rev-vdW-DF2 run on pristine (111) facet of Rh, ordered monolayer of the carboxylic acid C8H8O2 (R-COOH → RCOO* + ½ H2, R = benzyl), 4.6 molecules per nm², 2 per cell finished: average number of bonds anchoring the adsorbate to the surface = 2 per molecule, avg. bond length, adsorbate O to substrate Rh = 2.08 Å